Computed values

Sc$_{2}$S$_{3}$ (R$\bar{3}$c); r2SCAN; theoretical minimum direct energy gap 2.073 eV; vs experimental value: Sc2S3 (Fddd): band gap = 2.8 eV
ordered Hf$_{0.5}$Ti$_{0.5}$Ge$_{2}$ (Amm2), (001) in-plane biaxial strain of +1.2%; HISS+SOC; mean atomic volume 16.9 Å^3/atom
Tl$_{2}$SBr$_{6}$ (Fm$\bar{3}$m); LDA; enthalpy of formation -0.68 eV/atom
Sr$_{2}$Ca$_{2}$Bi$_{2}$S (I4/mmm); PBEsol; mean atomic volume 32.9 Å^3/atom